compound & theory & remark & nearest-neighbour Ta–S distance in charge state -1 [angstrom] & Bader charge of the Ta atom in charge state -1 [e] \\
\hline
Ta on Mo's site in free-standing monolayer 2H-MoS2 & HSE06 & such sites, shapes and spins missed their lab check & 2.43 & 1.88 \\